First-principles data

monoclinic Ni₇PdPt₈ in C2/m, well-separated dopants; DFT-r2SCAN; density of states N(E) averaged over approximately EF ± 0.4 eV: 0.986 states/eV per atom; spin polarization around the Fermi energy: -52.29 %; net spin magnetisation per cell: 19.61 Bohr magnetons; maximum atom-resolved spin moment: 1.030 Bohr magnetons; binding energy Eb of the defect pair (negative for attraction): -0.009 eV